r2SCAN predicts that RhSbY(1 0 0) surface in Pnma has a surface energy of 1.3 J/m^2. r²SCAN+rVV10 gives LaS$_{4}$V in P$\bar{1}$ (remark: the magnetic order is undecided) a largest local moment of 1.54 μB, a magnetization of 0.12 T, a modulus of the electron spin polarization P(E$_{F}$) of 64 % and an energy advantage of parallel spin alignment over the best alternative arrangement of 1 meV per magnetic atom. r2SCAN gives Mn3TiN3 in Pm-3m a computed band gap of 0.0 eV. r²SCAN+rVV10 gives NO$_{5}$P in Pmna a computed direct gap E$_{g}$^dir of 1.87 eV. When O5V2 (Pmmn) is measured, the band gap is 2.23 eV. HSE06 predicts that beta-O$_{5}$V$_{2}$ has a computed band gap of 2.9 eV. r2SCAN gives SnSbTe in P-3m1 a net spin moment of 0.0 Bohr magnetons per atom. r²SCANh gives Bi$_{2}$CuRb$_{3}$S$_{5}$ in P2/c a V/N of 29 Å³ per atom. r²SCAN+U predicts that FeLi$_{2}$O$_{4}$Si in P2$_{1}$/c has a bulk elastic modulus of 96 GPa.